Relaxed structures from a DFT study of Os on Mo's site at the 1/2⟨111⟩ 71° mixed dislocation in Mo (Im-3m)

They can include metastable forms and reference structures, such as a clean host or a free molecule. Learned potentials proposed many of the starting structures, and made any amorphous part.

The defect in the dipole's cell (Mo608Os), relaxed in PBEsol with the first 420 atoms held:
609
Lattice="37.2058 0 -0.4518 1.2365 31.0146 0.4354 0 0 8.1315" pbc="T T T"
Mo 36.503 13.11 -0.17
Mo 28.993 4.07 -0.117
Mo 36.82 4.25 -0.085
Mo 21.181 4.267 -0.144
Mo 25.13 6.333 -0.12
Mo 32.86 6.316 -0.112
Mo 17.371 6.608 -0.111
Mo 28.992 8.49 -0.117
Mo 36.648 8.634 -0.127
Mo 21.357 8.67 -0.1
Mo 32.789 10.741 -0.128
Mo 25.204 10.775 -0.101
Mo 28.992 12.929 -0.115
Mo 21.506 13.174 -0.055
Mo 13.905 9.036 0.001
Mo 17.725 11.089 -0.047
Mo 14.124 13.567 0.037
Mo 17.855 15.637 0.018
Mo 10.41 11.468 0.111
Mo 10.399 15.875 0.106
Mo 6.924 9.01 0.228
Mo 6.688 13.537 0.182
Mo 2.95 15.581 0.2
Mo 3.434 6.584 0.337
Mo 3.089 11.046 0.273
Mo 3.693 2.279 0.429
Mo 7.634 4.643 0.438
Mo 38.205 30.953 0.424
Mo 7.77 0.3 0.521
Mo 15.705 0.194 0.643
Mo 11.747 2.535 0.604
Mo 19.779 2.158 0.719
Mo 15.888 4.507 0.737
Mo 11.963 6.821 0.708
Mo 35.222 15.301 0.719
Mo 35.569 2.031 0.842
Mo 31.592 4.093 0.797
Mo 23.794 4.17 0.767
Mo 27.705 6.286 0.785
Mo 35.445 6.386 0.794
Mo 19.969 6.503 0.786
Mo 31.546 8.502 0.784
Mo 23.896 8.584 0.795
Mo 16.336 8.886 0.841
Mo 27.727 10.72 0.792
Mo 35.31 10.815 0.764
Mo 20.198 10.967 0.831
Mo 31.505 12.939 0.774
Mo 23.987 13.062 0.827
Mo 16.582 13.432 0.902
Mo 20.321 15.509 0.894
Mo 5.072 28.987 0.946
Mo 9.275 9.206 1.041
Mo 12.848 11.391 0.952
Mo 9.16 13.642 1.036
Mo 12.898 15.846 0.98
Mo 16.654 17.957 0.961
Mo 9.136 18.08 1.014
Mo 5.331 20.204 1.024
Mo 12.914 20.298 0.997
Mo 16.745 22.435 0.993
Mo 9.094 22.517 1.004
Mo 5.196 24.632 0.994
Mo 12.935 24.733 1.003
Mo 16.847 26.849 1.021
Mo 9.049 26.926 0.991
Mo 12.955 29.146 1.013
Mo 5.542 11.198 1.137
Mo 5.418 15.718 1.07
Mo 1.664 17.777 1.082
Mo 6.079 6.699 1.244
Mo 1.978 8.735 1.219
Mo 1.771 13.242 1.159
Mo 2.253 4.361 1.279
Mo 2.436 0.066 1.365
Mo 6.379 2.417 1.367
Mo 10.411 0.344 1.469
Mo 10.405 4.759 1.465
Mo 18.37 0.067 1.57
Mo 14.434 2.425 1.569
Mo 37.691 15.438 1.589
Mo 26.396 4.1 1.68
Mo 34.199 4.157 1.712
Mo 18.549 4.379 1.656
Mo 30.28 6.28 1.691
Mo 22.553 6.41 1.687
Mo 14.726 6.717 1.691
Mo 26.442 8.519 1.693
Mo 34.1 8.553 1.686
Mo 18.83 8.77 1.719
Mo 30.258 10.707 1.687
Mo 22.694 10.862 1.719
Mo 26.483 12.975 1.71
Mo 34.012 13.005 1.66
Mo 15.277 11.234 1.798
Mo 19.039 13.299 1.776
Mo 19.135 17.845 1.843
Mo 11.562 9.219 1.891
Mo 11.65 13.653 1.893
Mo 7.902 15.827 1.942
Mo 15.384 15.757 1.855
Mo 11.649 18.09 1.903
Mo 15.437 20.244 1.889
Mo 7.852 20.278 1.916
Mo 3.993 22.384 1.915
Mo 11.648 22.529 1.905
Mo 7.78 24.703 1.9
Mo 15.511 24.686 1.909
Mo 3.821 26.769 1.873
Mo 11.648 26.949 1.905
Mo 7.714 29.086 1.871
Mo 15.577 29.082 1.937
Mo 7.973 11.368 1.982
Mo 4.231 13.387 2.03
Mo 4.138 17.908 1.959
Mo 0.83 6.478 2.149
Mo 4.482 8.855 2.097
Mo 0.609 10.919 2.105
Mo 1.02 2.149 2.216
Mo 4.919 4.491 2.198
Mo 8.834 6.815 2.218
Mo 5.109 0.192 2.293
Mo 9.07 2.532 2.331
Mo 13.05 0.301 2.416
Mo 17.114 2.289 2.507
Mo 13.177 4.653 2.495
Mo 36.503 13.11 2.54
Mo 28.993 4.07 2.593
Mo 36.82 4.25 2.625
Mo 21.181 4.267 2.567
Mo 25.13 6.333 2.59
Mo 32.86 6.316 2.599
Mo 17.371 6.608 2.6
Mo 28.992 8.49 2.594
Mo 36.648 8.634 2.584
Mo 21.357 8.67 2.61
Mo 32.789 10.741 2.583
Mo 25.204 10.775 2.61
Mo 28.992 12.929 2.596
Mo 13.905 9.036 2.712
Mo 17.725 11.089 2.663
Mo 21.506 13.174 2.656
Mo 14.124 13.567 2.748
Mo 17.855 15.637 2.729
Mo 2.414 28.87 2.735
Mo 10.41 11.467 2.822
Mo 10.399 15.875 2.816
Mo 6.629 18.014 2.839
Mo 14.158 18.044 2.789
Mo 2.826 20.1 2.846
Mo 17.947 20.157 2.78
Mo 10.383 20.311 2.812
Mo 6.541 22.465 2.813
Mo 14.199 22.5 2.805
Mo 2.604 24.541 2.802
Mo 10.36 24.739 2.807
Mo 6.441 26.862 2.786
Mo 14.244 26.919 2.819
Mo 10.339 29.147 2.796
Mo 6.924 9.01 2.939
Mo 6.688 13.537 2.893
Mo 2.95 15.581 2.911
Mo 18.212 28.98 2.86
Mo 3.434 6.584 3.047
Mo 3.089 11.046 2.983
Mo 3.693 2.279 3.139
Mo 7.634 4.643 3.148
Mo 38.205 30.953 3.135
Mo 7.77 0.3 3.232
Mo 11.747 2.535 3.315
Mo 15.705 0.194 3.353
Mo 19.779 2.158 3.43
Mo 15.888 4.507 3.448
Mo 11.963 6.821 3.419
Mo 35.222 15.301 3.429
Mo 31.592 4.093 3.508
Mo 23.794 4.17 3.477
Mo 27.705 6.286 3.495
Mo 35.445 6.386 3.505
Mo 19.969 6.503 3.497
Mo 31.546 8.502 3.495
Mo 23.896 8.584 3.505
Mo 27.727 10.72 3.502
Mo 35.31 10.815 3.475
Mo 20.198 10.967 3.542
Mo 31.505 12.939 3.485
Mo 23.987 13.062 3.537
Mo 35.569 2.031 3.553
Mo 16.336 8.886 3.552
Mo 16.582 13.432 3.612
Mo 20.321 15.509 3.605
Mo 12.848 11.391 3.662
Mo 9.16 13.642 3.746
Mo 12.898 15.846 3.691
Mo 16.654 17.957 3.672
Mo 9.136 18.08 3.725
Mo 5.331 20.204 3.735
Mo 12.914 20.298 3.707
Mo 16.745 22.435 3.704
Mo 9.094 22.517 3.714
Mo 5.196 24.632 3.704
Mo 12.935 24.733 3.714
Mo 16.847 26.849 3.732
Mo 9.049 26.926 3.701
Mo 5.072 28.987 3.657
Mo 12.955 29.146 3.724
Mo 9.274 9.205 3.752
Mo 5.542 11.198 3.848
Mo 5.418 15.718 3.78
Mo 1.664 17.777 3.792
Mo 1.978 8.735 3.929
Mo 1.771 13.242 3.869
Mo 2.253 4.361 3.99
Mo 6.079 6.699 3.954
Mo 2.436 0.066 4.075
Mo 6.379 2.417 4.078
Mo 10.411 0.344 4.179
Mo 10.405 4.759 4.176
Mo 18.37 0.067 4.28
Mo 14.434 2.425 4.279
Mo 37.691 15.438 4.299
Mo 26.396 4.1 4.39
Mo 34.199 4.157 4.423
Mo 18.549 4.379 4.367
Mo 30.28 6.28 4.402
Mo 22.553 6.41 4.398
Mo 14.726 6.717 4.402
Mo 26.442 8.519 4.404
Mo 34.1 8.553 4.396
Mo 18.83 8.77 4.429
Mo 30.258 10.707 4.397
Mo 22.694 10.862 4.429
Mo 26.483 12.975 4.42
Mo 34.012 13.005 4.37
Mo 15.277 11.234 4.509
Mo 19.039 13.299 4.487
Mo 11.562 9.219 4.602
Mo 11.65 13.653 4.603
Mo 15.384 15.757 4.565
Mo 19.135 17.845 4.553
Mo 11.649 18.09 4.613
Mo 15.437 20.244 4.6
Mo 7.852 20.278 4.627
Mo 3.993 22.384 4.626
Mo 11.648 22.529 4.616
Mo 7.78 24.703 4.61
Mo 15.511 24.686 4.619
Mo 3.821 26.769 4.584
Mo 11.648 26.949 4.616
Mo 7.714 29.086 4.581
Mo 15.577 29.082 4.647
Mo 7.973 11.368 4.693
Mo 4.231 13.387 4.741
Mo 7.902 15.827 4.653
Mo 4.138 17.908 4.669
Mo 4.482 8.855 4.808
Mo 0.609 10.919 4.816
Mo 1.02 2.149 4.926
Mo 4.919 4.491 4.909
Mo 0.83 6.478 4.86
Mo 8.834 6.815 4.928
Mo 5.109 0.192 5.004
Mo 9.07 2.532 5.041
Mo 13.05 0.301 5.126
Mo 17.114 2.289 5.218
Mo 13.177 4.653 5.205
Mo 28.993 4.07 5.304
Mo 36.82 4.25 5.336
Mo 21.181 4.267 5.277
Mo 25.13 6.333 5.301
Mo 32.86 6.316 5.309
Mo 17.371 6.608 5.31
Mo 28.992 8.49 5.304
Mo 36.648 8.634 5.294
Mo 21.357 8.67 5.321
Mo 32.788 10.741 5.293
Mo 25.204 10.775 5.32
Mo 28.992 12.929 5.307
Mo 36.503 13.11 5.251
Mo 13.905 9.036 5.422
Mo 17.725 11.089 5.374
Mo 21.506 13.174 5.366
Mo 17.855 15.637 5.439
Mo 2.414 28.87 5.445
Mo 10.41 11.467 5.532
Mo 14.124 13.567 5.459
Mo 10.399 15.875 5.527
Mo 14.158 18.044 5.5
Mo 17.947 20.157 5.49
Mo 10.383 20.311 5.522
Mo 6.541 22.465 5.524
Mo 14.199 22.5 5.516
Mo 2.604 24.541 5.512
Mo 10.36 24.739 5.518
Mo 6.441 26.862 5.497
Mo 14.244 26.919 5.529
Mo 10.339 29.147 5.507
Mo 6.924 9.01 5.649
Mo 6.688 13.537 5.603
Mo 2.95 15.581 5.621
Mo 6.629 18.014 5.55
Mo 2.826 20.1 5.556
Mo 18.212 28.98 5.57
Mo 3.089 11.046 5.694
Mo 3.693 2.279 5.85
Mo 3.434 6.584 5.758
Mo 38.205 30.953 5.845
Mo 7.77 0.3 5.942
Mo 7.634 4.642 5.859
Mo 11.747 2.535 6.025
Mo 15.705 0.194 6.064
Mo 19.779 2.158 6.14
Mo 11.963 6.821 6.129
Mo 35.222 15.301 6.14
Mo 31.592 4.093 6.218
Mo 23.794 4.17 6.188
Mo 15.888 4.507 6.158
Mo 27.705 6.286 6.206
Mo 35.445 6.386 6.215
Mo 19.969 6.503 6.207
Mo 31.546 8.502 6.205
Mo 23.896 8.584 6.216
Mo 27.727 10.72 6.213
Mo 35.31 10.815 6.185
Mo 31.505 12.939 6.195
Mo 23.987 13.062 6.248
Mo 35.569 2.031 6.263
Mo 16.336 8.886 6.262
Mo 20.198 10.967 6.252
Mo 16.582 13.432 6.323
Mo 20.321 15.509 6.315
Mo 12.848 11.39 6.373
Mo 12.898 15.846 6.401
Mo 16.654 17.957 6.382
Mo 9.136 18.08 6.435
Mo 5.331 20.204 6.445
Mo 12.914 20.298 6.418
Mo 16.745 22.435 6.415
Mo 9.094 22.517 6.425
Mo 5.196 24.632 6.415
Mo 12.935 24.733 6.424
Mo 16.847 26.849 6.442
Mo 9.049 26.926 6.412
Mo 5.072 28.987 6.367
Mo 12.955 29.146 6.434
Mo 9.274 9.206 6.463
Mo 9.16 13.642 6.457
Mo 5.418 15.718 6.491
Mo 1.664 17.777 6.503
Mo 1.978 8.735 6.64
Mo 5.542 11.198 6.558
Mo 1.771 13.242 6.58
Mo 2.253 4.361 6.7
Mo 6.079 6.699 6.665
Mo 2.436 0.066 6.786
Mo 6.379 2.417 6.789
Mo 10.411 0.344 6.89
Mo 10.405 4.758 6.887
Mo 18.37 0.067 6.991
Mo 14.434 2.425 6.99
Mo 37.691 15.438 7.009
Mo 26.396 4.1 7.101
Mo 34.199 4.157 7.134
Mo 18.549 4.379 7.078
Mo 30.28 6.28 7.113
Mo 22.553 6.41 7.109
Mo 14.726 6.717 7.113
Mo 26.442 8.519 7.115
Mo 34.1 8.553 7.107
Mo 18.83 8.77 7.14
Mo 30.258 10.707 7.108
Mo 22.694 10.862 7.14
Mo 26.483 12.975 7.131
Mo 34.012 13.005 7.081
Mo 15.277 11.234 7.22
Mo 19.039 13.299 7.198
Mo 11.562 9.219 7.313
Mo 11.65 13.653 7.314
Mo 15.384 15.757 7.276
Mo 19.135 17.845 7.264
Mo 11.649 18.09 7.324
Mo 15.437 20.244 7.311
Mo 7.852 20.278 7.338
Mo 3.993 22.384 7.337
Mo 11.648 22.529 7.327
Mo 7.78 24.703 7.321
Mo 15.511 24.686 7.33
Mo 3.821 26.769 7.295
Mo 11.648 26.949 7.327
Mo 7.714 29.086 7.292
Mo 7.973 11.368 7.404
Mo 7.902 15.827 7.364
Mo 4.138 17.908 7.38
Mo 15.577 29.082 7.358
Mo 4.482 8.855 7.519
Mo 0.609 10.919 7.527
Mo 4.231 13.387 7.452
Mo 1.02 2.149 7.637
Mo 4.919 4.491 7.62
Mo 0.83 6.478 7.571
Mo 8.834 6.815 7.639
Mo 5.109 0.192 7.715
Mo 13.05 0.301 7.837
Mo 9.07 2.532 7.752
Mo 17.114 2.289 7.929
Mo 13.177 4.653 7.916
Mo 14.158 18.044 8.211
Mo 17.947 20.157 8.201
Mo 10.383 20.311 8.233
Mo 6.541 22.465 8.235
Mo 14.199 22.5 8.227
Mo 2.604 24.541 8.223
Mo 10.36 24.739 8.229
Mo 6.441 26.862 8.208
Mo 14.244 26.919 8.24
Mo 2.414 28.87 8.156
Mo 10.339 29.147 8.218
Mo 6.629 18.014 8.261
Mo 2.826 20.1 8.267
Mo 18.212 28.98 8.281
Mo 32.737 15.195 -0.156
Mo 25.064 1.935 -0.145
Mo 32.926 1.932 -0.081
Mo 25.258 15.261 -0.069
Mo 21.602 17.719 0.011
Mo 25.357 19.769 -0.017
Mo 21.81 22.248 0.068
Mo 25.969 24.278 0.11
Mo 22.101 26.635 0.136
Mo 26.214 28.588 0.236
Mo 22.274 30.948 0.223
Mo 30.265 26.265 0.338
Mo 30.23 30.678 0.327
Mo 34.263 28.603 0.424
Mo 34.558 24.321 0.546
Mo 35.094 19.823 0.648
Mo 31.479 17.382 0.748
Mo 31.352 21.804 0.729
Mo 27.685 1.874 0.779
Mo 27.743 15.174 0.805
Mo 27.796 19.645 0.828
Mo 24.058 17.582 0.884
Mo 24.302 22.127 0.936
Mo 20.442 20.051 0.955
Mo 1.456 22.284 1.022
Mo 20.675 24.515 1.002
Mo 1.182 26.657 0.961
Mo 24.772 26.497 1.063
Mo 20.866 28.858 1.072
Os 28.768 24.271 1.17
Mo 28.899 28.477 1.2
Mo 24.936 30.823 1.152
Mo 32.874 30.724 1.272
Mo 33.007 26.378 1.355
Mo 36.948 28.74 1.361
Mo 37.55 19.973 1.515
Mo 37.207 24.435 1.452
Mo 22.429 2.036 1.642
Mo 33.951 17.485 1.603
Mo 33.705 22.012 1.554
Mo 30.301 1.873 1.705
Mo 30.241 15.147 1.68
Mo 26.518 17.452 1.746
Mo 30.216 19.576 1.664
Mo 22.785 15.38 1.768
Mo 22.914 19.927 1.832
Mo 26.723 21.968 1.761
Mo 19.285 22.35 1.888
Mo 23.288 24.407 1.898
Mo 19.463 26.752 1.933
Mo 27.462 26.376 2.045
Mo 23.533 28.723 2.001
Mo 27.592 30.717 2.093
Mo 31.573 28.49 2.172
Mo 35.533 30.827 2.207
Mo 31.808 24.189 2.293
Mo 35.722 26.528 2.303
Mo 36.153 22.165 2.4
Mo 36.408 17.633 2.468
Mo 32.662 19.652 2.511
Mo 25.063 1.936 2.566
Mo 32.927 1.934 2.63
Mo 32.737 15.195 2.555
Mo 25.258 15.261 2.642
Mo 28.991 17.372 2.599
Mo 29.078 21.876 2.584
Mo 21.601 17.719 2.721
Mo 25.36 19.778 2.693
Mo 21.812 22.248 2.778
Mo 25.947 24.295 2.819
Mo 18.09 24.609 2.812
Mo 22.1 26.636 2.846
Mo 26.206 28.599 2.949
Mo 22.274 30.948 2.934
Mo 30.24 26.264 3.048
Mo 30.231 30.676 3.037
Mo 34.262 28.602 3.135
Mo 34.564 24.32 3.257
Mo 35.093 19.823 3.358
Mo 27.685 1.874 3.489
Mo 27.743 15.174 3.515
Mo 31.478 17.383 3.457
Mo 27.791 19.637 3.533
Mo 31.355 21.811 3.451
Mo 24.059 17.582 3.593
Mo 24.306 22.126 3.647
Mo 20.441 20.052 3.666
Mo 1.456 22.283 3.732
Mo 20.678 24.515 3.712
Mo 1.182 26.656 3.672
Mo 24.766 26.501 3.778
Mo 20.865 28.858 3.782
Mo 28.699 24.221 3.853
Mo 28.899 28.484 3.91
Mo 24.94 30.817 3.864
Mo 32.873 30.722 3.981
Mo 33.006 26.373 4.062
Mo 36.949 28.74 4.071
Mo 37.549 19.974 4.226
Mo 37.206 24.434 4.163
Mo 33.95 17.484 4.315
Mo 33.708 22.012 4.266
Mo 30.302 1.873 4.416
Mo 22.429 2.037 4.353
Mo 30.241 15.148 4.391
Mo 30.223 19.562 4.372
Mo 22.785 15.38 4.479
Mo 26.519 17.452 4.455
Mo 22.914 19.926 4.542
Mo 26.732 21.973 4.473
Mo 19.285 22.35 4.598
Mo 23.282 24.408 4.607
Mo 19.464 26.751 4.644
Mo 27.477 26.358 4.746
Mo 23.534 28.721 4.714
Mo 27.592 30.716 4.804
Mo 31.572 28.486 4.882
Mo 35.532 30.826 4.918
Mo 31.816 24.2 5.001
Mo 35.723 26.528 5.014
Mo 36.155 22.163 5.111
Mo 36.409 17.633 5.178
Mo 32.663 19.653 5.222
Mo 25.064 1.934 5.276
Mo 32.927 1.934 5.34
Mo 32.738 15.194 5.265
Mo 28.992 17.368 5.31
Mo 29.064 21.797 5.303
Mo 25.257 15.261 5.353
Mo 21.602 17.719 5.432
Mo 25.359 19.772 5.4
Mo 21.809 22.248 5.487
Mo 25.933 24.292 5.538
Mo 18.09 24.609 5.522
Mo 22.098 26.636 5.557
Mo 22.275 30.948 5.643
Mo 26.219 28.579 5.663
Mo 30.231 30.677 5.747
Mo 30.249 26.262 5.765
Mo 34.263 28.602 5.843
Mo 34.56 24.32 5.97
Mo 35.094 19.822 6.069
Mo 27.685 1.874 6.2
Mo 27.743 15.174 6.226
Mo 31.478 17.383 6.169
Mo 31.35 21.818 6.163
Mo 24.059 17.581 6.303
Mo 27.796 19.627 6.251
Mo 20.441 20.052 6.376
Mo 24.295 22.127 6.358
Mo 1.455 22.283 6.443
Mo 20.676 24.515 6.423
Mo 1.182 26.657 6.382
Mo 28.73 24.196 6.542
Mo 24.773 26.492 6.494
Mo 20.865 28.858 6.493
Mo 28.9 28.482 6.622
Mo 24.938 30.82 6.574
Mo 32.871 30.718 6.692
Mo 33.009 26.378 6.776
Mo 36.949 28.74 6.782
Mo 37.55 19.973 6.936
Mo 37.205 24.434 6.873
Mo 33.951 17.484 7.025
Mo 33.709 22.011 6.974
Mo 30.302 1.874 7.126
Mo 22.428 2.037 7.063
Mo 30.242 15.148 7.102
Mo 30.224 19.558 7.089
Mo 22.785 15.38 7.19
Mo 26.519 17.452 7.167
Mo 26.708 21.936 7.165
Mo 22.913 19.925 7.252
Mo 19.285 22.35 7.309
Mo 23.274 24.407 7.321
Mo 19.463 26.751 7.354
Mo 23.535 28.721 7.422
Mo 27.501 26.342 7.47
Mo 27.592 30.715 7.514
Mo 31.58 28.501 7.592
Mo 35.533 30.827 7.628
Mo 31.809 24.195 7.72
Mo 35.723 26.528 7.724
Mo 36.154 22.164 7.822
Mo 36.409 17.633 7.889
Mo 32.661 19.656 7.932
Mo 28.991 17.37 8.023
Mo 29.033 21.879 8.024
Mo 18.091 24.61 8.233
